Simulation summary

When solid In(C5H15N2Si)3 (C5H15N2Si has SMILES CN(C)[N-][Si](C)(C)C) (crystal of discrete molecules packed in P-1, 4 f.u. in the primitive cell) is calculated with PBE0-D4//rev-vdW-DF2 (remark: the same calculation in rev-vdW-DF2 missed its lab check on differences between like compounds), the static sublimation energy (no vibrations) is 111.0 kJ/mol, the sublimation enthalpy at 298 K (estimated as the static energy minus 2RT) is 106.0 kJ/mol and the D4 dispersion part of the static sublimation energy is 130.7 kJ/mol.
We ran transition-state theory on optB88-vdW//r2SCAN+rVV10 on RuO4 adsorbed on a full inhibitor layer of acetylacetone (enol) (bound by Hacac → C5H7O2* + ½ H2; 2.7 per nm²), less one molecule per cell, on bare Cu(111) slab (1.48 nm² supercell) (remark: not checked against measurements; the inhibitors move aside, over an unknown barrier; with estimated vibrations) and found that its Arrhenius activation energy of molecular desorption (250 °C) is 3.11 eV, its log10 of the rate constant of molecular desorption in s⁻¹ (150 °C) is -20.1, its log10 of the rate constant of molecular desorption in s⁻¹ (250 °C) is -13.0 and its log10 of the rate constant of molecular desorption in s⁻¹ (350 °C) is -8.2.
We ran r2SCAN+rVV10 on polar orthorhombic (Pca21) ZrO2 with La on 6.25% of the cation sites and Nb on 6.25% of the cation sites (stress-free, one quasi-random Zr28La2Nb2O64 cell) and found that its volume per cation site is 34.51 Å³ and its mean polar displacement of the anions from their fluorite sites is 0.279 Å.
When SiHCl3* dissociation into SiHCl2* and Cl* on the Si-terminated C49-TiSi2(021) surface (a < c < b) is calculated with optB88-vdW//rev-vdW-DF2 (remark: not checked against measurements), the reaction energy (each species adsorbed separately) is -1.14 eV.
When Ti substituting for one Ru atom at a depth of 1.3 Å in Al-terminated RuAl(100) is calculated with rev-vdW-DF2 (remark: this method missed its lab check on pure metals), the substitution energy (Ti taken from solid Ti, Ru returned to solid Ru) is 0.59 eV and the segregation energy (from the like site 4.3 Å deep, negative if this site is favored) is 0.72 eV.
We ran scalar-relativistic r2SCAN on an isolated system of one neutral molybdenum atom and one neutral lead atom (energies in the center-of-mass system, collision at zero impact parameter, lowest state found) (remark: not checked against measurements) and found that its distance of closest approach (at 300 eV) is 0.995 Å, its distance of closest approach (at 1000 eV) is 0.746 Å and its distance of closest approach (at 3000 eV) is 0.544 Å.
When the reaction Cl* + SiH4 → H* + SiH3Cl on Si(100)-(2×1):Cl with one Cl per dimer atom (at a gas pressure of 10 Pa, in a 1.18 nm² simulation cell) is calculated with transition-state theory on optB88-vdW//r2SCAN+rVV10 (remark: r2SCAN+rVV10 missed its lab check on sticking probabilities), the Arrhenius activation energy of the reaction from the adsorbed state (250 °C) is 1.52 eV, the log10 of the rate constant of the reaction from the adsorbed state in s⁻¹ (250 °C) is -4.2, the log10 of the reverse rate constant in s⁻¹ (250 °C) is 0.2 and the log10 of the reaction probability per collision (250 °C) is -16.4.
We ran r2SCAN on polar orthorhombic (Pca21) ZrO2 with Ca on 3.12% of the cation sites and compensating vacancies on 1.56% of the O sites (coherent with the (001) plane of the polar phase at -1% biaxial strain, in its own most stable orientation, one SQS supercell (Zr31CaO63)) (remark: not checked against measurements) and found that its energy relative to the polar Pca21 film is 0.0 meV per formula unit.
We ran PBEsol on wurtzite GaN doped with 33.3% Y on the cation sites (single-domain (0001) epitaxial film, -1% biaxial strain, alloy modeled by one Ga32Y16N48 SQS) (remark: not checked against measurements) and found that its elastic constant C11 is 228 GPa, its elastic constant C12 is 126 GPa, its elastic constant C13 is 118 GPa, its elastic constant C33 is 215 GPa and its elastic constant C44 is 53 GPa.
We ran PBEsol ΔSCF on r2SCAN geometries on the point defect Sb_Al in alpha-alumina in R-3c, rhombohedral (charge 0, atom: O with 3 Al at 1.86 to 1.98 Å and 1 Sb at 2.25 Å, 2.2 Å from the defect) (remark: such values missed their lab check) and found that its core-level O 1s binding-energy shift (relative to the perfect crystal) is -0.32 eV.
We ran PBE0-D3(BJ) on the gas-phase reaction TaCl4(SMe) → TaCl4 + SMe (remark: not checked against measurements) and found that its bond dissociation enthalpy at 298 K is 262.5 kJ/mol and its reaction entropy at 298 K and 1 bar is 174 J/(mol K).
We ran CCSD(T)//ωB97X-D3(BJ) on the gas-phase dissociative electron attachment e⁻ + PHMe → PH⁻ + CH3 (remark: not checked against measurements) and found that its thermochemical threshold energy at 0 K is 1.83 eV.